Simulation summary

the reactant complex of the gas-phase ligand exchange SnH3Cl + BH3 → SnH4 + BH2Cl, singlet / ωB97X-D3(BJ) / B–Cl distance (bond formed in the reaction): 4.06 Å / B–Cl Mayer BO (bond made in the reaction): 0.02
WO₂Cl₂ + BBr₃ → WO₂BrCl + BBr₂Cl ligand-exchange transition state in the gas phase, singlet path, step 1 of 2 / ωB97X-D3(BJ) / B–Cl distance (bond formed in the reaction): 2.34 Å / B–Cl Mayer BO (bond made in the reaction): 0.41